Computed values

formula & symmetry & theory & remark & formation energy [eV/atom] \\
\hline
BiGaO$_6$S & #149 & PBEsol & doubtful: two programs disagree under PBEsol & -1.3 \\
BCGa$_2$Nb$_4$ & #149 & r2SCAN & - & -0.6 \\
InHfZr4N4 & Cm & PBEsol & - & -1.0 \\
CdSZr$_3$ & #63 & PBEsol & - & -0.8 \\
As$_4$BeGe$_2$Zn & #121 & r2SCAN & - & -0.2 \\
SiF$_4$ (silicon(IV) fluoride) & #15 & r2SCAN & doubtful: it includes the strain energy of another functional's geometry & -3.3 \\
Mg$_2$O$_6$PbZr & #146 & HSE06 & - & -2.5 \\
Mo$_4$N$_4$Ta & #87 & HSE06 & doubtful: it includes the strain energy of another functional's geometry & -0.4 \\